Ag2Sr2TeSF2 (P4mm, #99)
functional: HSE06
ion-clamped dielectric constant: 5.03
refr. index: 2.24
birefringence δ: 0.259
reflectivity below the band gap: 0.147
optical polarizability: 22.7 Å³ per formula unit